DFT results

HSE gives the complex formed by nitrogen incorporated on the oxygen sublattice and carbon incorporated on the oxygen sublattice in m-HfO2 (minimum-energy configuration at every charge state) (remark: not checked against measurements) a formation enthalpy change ΔH_f of the defect (q = +3, E_F = E_VBM) at -1.5% hydrostatic volumetric strain of 72 meV, a formation enthalpy change ΔH_f of the defect (q = +3, E_F = E_VBM) at +1.5% hydrostatic volumetric strain of -129 meV, a strain-induced shift in formation energy under -2% in-plane biaxial strain on (001), q = +3, E_F = E_VBM of 26 meV, a strain-induced shift in formation energy under +2% in-plane biaxial strain on (001), q = +3, E_F = E_VBM of -226 meV, a ΔE^f (q = +3, E_F = E_v, σ ∥ [100], ε = -1%) of -40 meV and a ΔE^f (q = +3, E_F = E_v, σ ∥ [100], ε = +1%) of 23 meV.
HSE gives the complex formed by phosphorus incorporated on the silicon sublattice and nitrogen incorporated on the carbon sublattice in 4H-SiC (space group P6_3mc) (minimum-energy configuration at every charge state) (remark: not checked against measurements) a hydrostatic strain-induced shift in formation energy for charge state q = 0 at ΔV/V = -1.5% of 6 meV, a hydrostatic strain-induced shift in formation energy for charge state q = 0 at ΔV/V = +1.5% of -10 meV, a ΔE_form (-2% biaxial strain, (001) plane, q = 0) of 72 meV, a ΔE_form (+2% biaxial strain, (001) plane, q = 0) of -150 meV, a ΔE_form (-1% strain, uniaxial stress ∥ [100], q = 0, most stable orientation) of -55 meV and a ΔE_form (+1% strain, uniaxial stress ∥ [100], q = 0, most stable orientation) of -65 meV.
HSE predicts that Pd on Si's site in beta-Si3N4 (space group P63/m) (in its lowest form at each charge) (remark: the spin is unsure; the supercell may bias an open shell's anisotropy; not checked against measurements) has a formation enthalpy change ΔH_f of the defect (q = -1, E_F = E_VBM) at -1.5% hydrostatic volumetric strain of 283 meV, a formation enthalpy change ΔH_f of the defect (q = -1, E_F = E_VBM) at +1.5% hydrostatic volumetric strain of -281 meV, a strain-induced shift in formation energy under -2% in-plane biaxial strain on (001), q = -1, E_F = E_VBM of 488 meV, a strain-induced shift in formation energy under +2% in-plane biaxial strain on (001), q = -1, E_F = E_VBM of -565 meV, a change in defect formation energy at -1% strain under uniaxial stress along [100] for charge state -1, most favorable orientation, Fermi level at the VBM of 24 meV and a change in defect formation energy at +1% strain under uniaxial stress along [100] for charge state -1, most favorable orientation, Fermi level at the VBM of -124 meV.
HSE predicts that B on Si's site next to Zn on Si's site in diamond cubic Si (space group Fd-3m) (in its lowest form at each charge) (remark: the pair may not be bound) has a formation enthalpy change ΔH_f of the defect (q = -2, E_F = E_VBM) at -1.5% hydrostatic volumetric strain of -123 meV, a formation enthalpy change ΔH_f of the defect (q = -2, E_F = E_VBM) at +1.5% hydrostatic volumetric strain of 111 meV, a change in defect formation energy at -2% biaxial strain in the (001) plane, most favorable orientation, charge state -2, Fermi level at the VBM of -438 meV, a change in defect formation energy at +2% biaxial strain in the (001) plane, most favorable orientation, charge state -2, Fermi level at the VBM of -180 meV, a change in defect formation energy at -1% strain under uniaxial stress along [110] for charge state -2, most favorable orientation, Fermi level at the VBM of -216 meV and a change in defect formation energy at +1% strain under uniaxial stress along [110] for charge state -2, most favorable orientation, Fermi level at the VBM of -49 meV.
HSE gives the complex formed by tin incorporated on the indium sublattice and nitrogen incorporated on the oxygen sublattice in indium gallium zinc oxide (InGaZnO4) (space group P2/m) (chemically ordered cations, lowest-energy relaxed structure in each charge state) (remark: the pair may not be bound; the supercell may bias an open shell's anisotropy; not checked against measurements) a formation enthalpy change ΔH_f of the defect (q = +1, E_F = E_VBM) at -1.5% hydrostatic volumetric strain of 51 meV, a formation enthalpy change ΔH_f of the defect (q = +1, E_F = E_VBM) at +1.5% hydrostatic volumetric strain of -50 meV, a strain-induced shift in formation energy under -2% in-plane biaxial strain on (001), q = +1, E_F = E_VBM of -185 meV, a strain-induced shift in formation energy under +2% in-plane biaxial strain on (001), q = +1, E_F = E_VBM of 212 meV, a ΔE^f (q = +1, E_F = E_v, σ ∥ [100], ε = -1%) of -17 meV and a ΔE^f (q = +1, E_F = E_v, σ ∥ [100], ε = +1%) of 19 meV.
HSE gives the complex formed by an oxygen interstitial and aluminum incorporated on the gallium sublattice in beta-Ga2O3 (minimum-energy configuration at every charge state) (remark: the supercell may bias an open shell's anisotropy; not checked against measurements) a formation enthalpy change ΔH_f of the defect (q = +1, E_F = E_VBM) at -1.5% hydrostatic volumetric strain of 104 meV, a formation enthalpy change ΔH_f of the defect (q = +1, E_F = E_VBM) at +1.5% hydrostatic volumetric strain of -102 meV, a strain-induced shift in formation energy under -2% in-plane biaxial strain on (001), q = +1, E_F = E_VBM of 207 meV, a strain-induced shift in formation energy under +2% in-plane biaxial strain on (001), q = +1, E_F = E_VBM of -65 meV, a ΔE^f (q = +1, E_F = E_v, σ ∥ [100], ε = -1%) of 3 meV and a ΔE^f (q = +1, E_F = E_v, σ ∥ [100], ε = +1%) of 0 meV.
HSE predicts that Si on Al's site next to a vacancy of O in alpha-Al2O3 (space group R-3c) (in its lowest form at each charge) (remark: not checked against measurements) has a formation enthalpy change ΔH_f of the defect (q = +1, E_F = E_VBM) at -1.5% hydrostatic volumetric strain of -75 meV, a formation enthalpy change ΔH_f of the defect (q = +1, E_F = E_VBM) at +1.5% hydrostatic volumetric strain of 65 meV, a strain-induced shift in formation energy under -2% in-plane biaxial strain on (001), q = +1, E_F = E_VBM of -135 meV, a strain-induced shift in formation energy under +2% in-plane biaxial strain on (001), q = +1, E_F = E_VBM of 292 meV, a change in defect formation energy at -1% strain under uniaxial stress along [100] for charge state +1, most favorable orientation, Fermi level at the VBM of -34 meV and a change in defect formation energy at +1% strain under uniaxial stress along [100] for charge state +1, most favorable orientation, Fermi level at the VBM of 32 meV.
HSE gives molybdenum incorporated on the gallium sublattice in alpha-GaN (minimum-energy configuration at every charge state) (remark: not checked against measurements) a formation enthalpy change ΔH_f of the defect (q = +2, E_F = E_VBM) at -1.5% hydrostatic volumetric strain of 99 meV, a formation enthalpy change ΔH_f of the defect (q = +2, E_F = E_VBM) at +1.5% hydrostatic volumetric strain of -96 meV, a strain-induced shift in formation energy under -2% in-plane biaxial strain on (001), q = +2, E_F = E_VBM of 377 meV, a strain-induced shift in formation energy under +2% in-plane biaxial strain on (001), q = +2, E_F = E_VBM of -101 meV, a change in defect formation energy at -1% strain under uniaxial stress along [100] for charge state +2, most favorable orientation, Fermi level at the VBM of 128 meV and a change in defect formation energy at +1% strain under uniaxial stress along [100] for charge state +2, most favorable orientation, Fermi level at the VBM of 0 meV.
HSE predicts that interstitial F next to interstitial H in α-quartz SiO2 (space group P3221) (in its lowest form at each charge) (remark: the pair may not be bound; not checked against measurements) has a formation enthalpy change ΔH_f of the defect (q = -2, E_F = E_VBM) at -1.5% hydrostatic volumetric strain of 79 meV, a formation enthalpy change ΔH_f of the defect (q = -2, E_F = E_VBM) at +1.5% hydrostatic volumetric strain of -78 meV, a strain-induced shift in formation energy under -2% in-plane biaxial strain on (001), q = -2, E_F = E_VBM of 192 meV, a strain-induced shift in formation energy under +2% in-plane biaxial strain on (001), q = -2, E_F = E_VBM of -173 meV, a change in defect formation energy at -1% strain under uniaxial stress along [100] for charge state -2, most favorable orientation, Fermi level at the VBM of 36 meV and a change in defect formation energy at +1% strain under uniaxial stress along [100] for charge state -2, most favorable orientation, Fermi level at the VBM of -73 meV.
HSE predicts that the complex formed by nitrogen incorporated on the oxygen sublattice and fluorine incorporated on the oxygen sublattice in rock salt MgO (minimum-energy configuration at every charge state) (remark: the supercell may bias an open shell's anisotropy; not checked against measurements) has a formation enthalpy change ΔH_f of the defect (q = +1, E_F = E_VBM) at -1.5% hydrostatic volumetric strain of 79 meV, a formation enthalpy change ΔH_f of the defect (q = +1, E_F = E_VBM) at +1.5% hydrostatic volumetric strain of -79 meV, a change in defect formation energy at -2% biaxial strain in the (001) plane, most favorable orientation, charge state +1, Fermi level at the VBM of 174 meV, a change in defect formation energy at +2% biaxial strain in the (001) plane, most favorable orientation, charge state +1, Fermi level at the VBM of -129 meV, a change in defect formation energy at -1% strain under uniaxial stress along [110] for charge state +1, most favorable orientation, Fermi level at the VBM of 40 meV and a change in defect formation energy at +1% strain under uniaxial stress along [110] for charge state +1, most favorable orientation, Fermi level at the VBM of -17 meV.
HSE gives Na on Al's site in wurtzite AlN (space group P63mc) (in its lowest form at each charge) (remark: not checked against measurements) a formation enthalpy change ΔH_f of the defect (q = -1, E_F = E_VBM) at -1.5% hydrostatic volumetric strain of 194 meV, a formation enthalpy change ΔH_f of the defect (q = -1, E_F = E_VBM) at +1.5% hydrostatic volumetric strain of -196 meV, a strain-induced shift in formation energy under -2% in-plane biaxial strain on (001), q = -1, E_F = E_VBM of 556 meV, a strain-induced shift in formation energy under +2% in-plane biaxial strain on (001), q = -1, E_F = E_VBM of -638 meV, a change in defect formation energy at -1% strain under uniaxial stress along [100] for charge state -1, most favorable orientation, Fermi level at the VBM of 98 meV and a change in defect formation energy at +1% strain under uniaxial stress along [100] for charge state -1, most favorable orientation, Fermi level at the VBM of -126 meV.
HSE predicts that ruthenium incorporated on the zirconium sublattice in monoclinic ZrO2 (minimum-energy configuration at every charge state) (remark: the supercell may bias an open shell's anisotropy; not checked against measurements) has a formation enthalpy change ΔH_f of the defect (q = -1, E_F = E_VBM) at -1.5% hydrostatic volumetric strain of -6 meV, a formation enthalpy change ΔH_f of the defect (q = -1, E_F = E_VBM) at +1.5% hydrostatic volumetric strain of 31 meV, a strain-induced shift in formation energy under -2% in-plane biaxial strain on (001), q = -1, E_F = E_VBM of -24 meV, a strain-induced shift in formation energy under +2% in-plane biaxial strain on (001), q = -1, E_F = E_VBM of 48 meV, a ΔE^f (q = -1, E_F = E_v, σ ∥ [100], ε = -1%) of 38 meV and a ΔE^f (q = -1, E_F = E_v, σ ∥ [100], ε = +1%) of -34 meV.